Ge2 Sc2 Zn1 (P4/mbm) by r²SCAN -> E_f -0.71 eV atom⁻¹
Pb1 Rb1 Sc1 (P4/nmm) by r²SCAN -> E_f -0.40 eV atom⁻¹
Ge6 Ru7 Sc4 (Im-3m) by r²SCAN -> E_f -0.65 eV atom⁻¹
CsCl-type TlBr (Pm-3m) by r2SCAN+rVV10 -> E_f -0.95 eV atom⁻¹; vs experiment: formation enthalpy -0.8975 eV/atom (298.15 K)
Ag1 As1 Ge2 O6 (C2/c) by r²SCAN -> E_f -1.34 eV atom⁻¹
Mo6Ni3IrN2 (P21) by r²SCAN -> E_f -0.31 eV atom⁻¹
As2 Hg1 Li4 (R-3m) by r²SCAN -> E_f -0.63 eV atom⁻¹
FrLiAt2 (P4/nmm) by r2SCAN+rVV10 -> E_f -1.34 eV atom⁻¹
Ca1 Cs4 O12 Pu3 (R-3) by r2SCAN+U -> E_f -2.56 eV atom⁻¹
ordered NaLiSe0.5S0.5 (P4mm) by r²SCAN -> E_f -1.38 eV atom⁻¹
As1 Ca2 O12 W2 Y1 (I4_1/a) by r²SCAN -> E_f -2.79 eV atom⁻¹
Pd1 Sn1 Zr1 (Pnma) by r²SCAN -> E_f -0.72 eV atom⁻¹
Rh1 Zn4 (I4/m) by r²SCAN -> E_f -0.29 eV atom⁻¹
C1 Zn1 Zr3 (Cmmm) by r²SCAN -> E_f -0.51 eV atom⁻¹
C8H16Cl2O4Pu (P-1) by r2SCAN+rVV10 -> E_f -0.60 eV atom⁻¹
Ba2 Ga3 Ge4 Mg1 (P-4m2) by r²SCAN -> E_f -0.44 eV atom⁻¹
ordered In0.75Al0.25Sb (I-42m) by r2SCAN+rVV10 -> E_f -0.21 eV atom⁻¹
Ac1 H1 Mg1 Tl1 (P4/nmm) by r²SCAN -> E_f -0.51 eV atom⁻¹
Fe2 Ga1 Ti3 (P4/mmm) by r²SCAN -> E_f -0.33 eV atom⁻¹
Br9 Cs3 Ge2 Pb1 (P-3m1) by r2SCAN+rVV10 -> E_f -1.30 eV atom⁻¹
C2 Ge1 In1 Mn4 (P-6m2) by r²SCAN -> E_f -0.06 eV atom⁻¹
Au5 Sn3 Sr2 (Ibam) by r²SCAN -> E_f -0.57 eV atom⁻¹
NaEuVO4 (Cmcm) by r²SCAN -> E_f -2.81 eV atom⁻¹
As1 Se2 Sn4 Te1 (P2/m) by r2SCAN+rVV10 -> E_f -0.27 eV atom⁻¹